Task: estimate the r2SCAN + SOC result for rhombohedral CaIn2HfO6 (#146).
Answer: r2SCAN E_g w/ SOC 3.23 eV

Q: What does r2SCAN+rVV10 give for rhombohedral BaThSb2 (#166)?
A: The effective mass of conduction electrons within the a–b plane is 0.24 m_0 and the electron effective mass m_e* along the c direction is 0.25 m_0.

Task: estimate the r2SCAN+rVV10 shifted to the HSE06 gap result for triclinic C17H14N2O (#2).
Answer: photon energy at which the direct absorption coefficient reaches 1 μm⁻¹ 4.13 eV, calculated excess of the optical onset over the energy gap 0.03 eV, photon energy at which the direct absorption coefficient reaches 10 μm⁻¹ 4.19 eV, direct absorption coefficient at 589 nm 0.00 per μm and ideal solar cell efficiency η (thickness L = 0.5 μm, direct absorption) 0.0 %

Q: What does r²SCAN give for tetragonal La2Pt4Ge3Bi (#115)?
A: The calculated electronic band gap E_g with SOC included is 0.00 eV.